Formula, Symmetry, Functional, Result
MgAl₂GeN₄, "I-42m, No. 121", MN15, computed Eg 6.15 eV
CaSnTeO6, P312, DFT (PBEsol), reciprocal of the direction-averaged inverse hole effective mass 3.452 m_e; Voigt–Reuss–Hill shear modulus 50.88 GPa; E_VRH 130.8 GPa; C11 235.6 GPa; C12 111.9 GPa